DFT results

| Compound | Case | Functional | Remark | Indium-115 quadrupolar coupling C_Q [MHz] |
|---|---|---|---|---|
| a-InGaZnO4 cooled at a rate of 3 × 10¹² K/s | In atom (bonded to 6 O; 3.60 Å from the defect) at an O vacancy (charge 0; the missing O was bonded to 1 In, 1 Ga and 2 Zn; nearest metals Ga at 1.6 Å, Zn at 1.9 Å, Zn at 2.5 Å, In at 2.5 Å and Ga at 3.5 Å) | LAK on r²SCAN geometries | such values missed their lab check, which had only other elements; a learned potential made the glass | -131 |
| amorphous 2:1:1 indium-gallium-zinc oxide | In atom (bonded to 5 O; to 6 O without the defect; 2.82 Å from the defect) at interstitial H (charge +1; as a hydroxyl; nearest metals Zn at 2.5 Å, In at 2.7 Å, In at 2.8 Å, In at 3.2 Å and In at 3.2 Å) | HSE06 on r²SCAN geometries | such values missed their lab check, which had only other elements; a learned potential made the glass; the sign means little, as η is near 1 | 271 |
| amorphous In-Ga-Zn oxide (In:Ga:Zn = 4:2:3) | In atom (bonded to 6 O; 3.63 Å from the defect) at interstitial H (charge -1; as H on metal; nearest metals Ga at 1.8 Å, In at 1.8 Å, Zn at 2.5 Å, In at 2.8 Å and Ga at 2.8 Å) | HSE06 on r²SCAN geometries | such values missed their lab check, which had only other elements; a learned potential made the glass; usually not the lowest form at this charge | -109 |
| amorphous 10:1:1 indium-gallium-zinc oxide | In atom (bonded to 5 O; 3.89 Å from the defect) at an O vacancy holding one H (charge -1; as H on metal; the missing O was bonded to 3 In and 1 Zn; nearest metals In at 1.7 Å, In at 2.0 Å, In at 2.3 Å, In at 3.5 Å and In at 3.9 Å) | LAK on r²SCAN geometries | such values missed their lab check, which had only other elements; a learned potential made the glass; it may ionize in a larger cell; metals trap two of the electrons, and in HSE06 such forms are almost never as stable as charge +1; the sign means little, as η is near 1 | 121 |